Calculated properties

compound	space group	functional	remark	ΔE_f [eV/atom]
Cs₂RuF₆	Fm3̄m	mBEEF	doubtful: it includes the strain energy of another functional's geometry	-2.6